Computed values

crystal, case, theory, remark, result
bare W(110), "reaction [C4H3N]H* + MoCl5 → [C4H3N]MoCl4* + HCl at a full inhibitor layer of pyrrole (bound by pyrrole → C4H4N* + ½ H2; 4.7 per nm²), 1.48 nm² cell", rev-vdW-DF2//r2SCAN+rVV10, "not checked against measurements; from a constrained structure, not a true saddle", saddle-point energy relative to the isolated reactants -0.51 eV
perovskite superlattice with SrTiO3 and BaZrO3 layered parallel to the (110) plane, "1 and 1 cation planes in turn, stress-free, space group Fmm2, pseudocubic axes a ≤ b, single domain at 0 K and fixed strain", PBEsol, "the same calculation in r2SCAN+rVV10 missed its lab check; the cell is polar, so this may be a frozen ferroelectric's response; omits the quantum motion that keeps real SrTiO3 non-polar", ⟨εs⟩ 52.6; static dielectric constant along the stacking direction 63.0; static κ along the a axis 62.8; zero-frequency dielectric constant for E ∥ b 62.8; static relative permittivity along the c axis 32.0
aqueous complexation of the [Ag(H2O)5]⁺ cation by the C2H2N3⁻ anion to produce [Ag(C2H2N3)(H2O)] + 4 H2O, "ligand, in any protonation state: 1,2,4-triazole", PBE0-D3(BJ)/SMD//B3LYP-D4 with no outer waters, the same calculation in ωB97M-V/SMD missed its lab check; the method's mean absolute error on like measurements is 8.8 log units; a structure keeps a stray imaginary mode, binding constant expressed as log10 K at 25 °C 13.3
In-site-doped In2O3 (Ia-3) with [Sn]/([Sn] + [In]) = 1.56% (4.8×10²⁰ cm⁻³), "periodic array of neutral dopants, site beside 6 O, at the undoped r2SCAN lattice, site symmetry -3, no spin-orbit coupling", TASK on r2SCAN geometries, "not checked against measurements; another form is close in energy, and other methods may prefer it", electron Fermi energy referenced to the conduction band edge 0.757 eV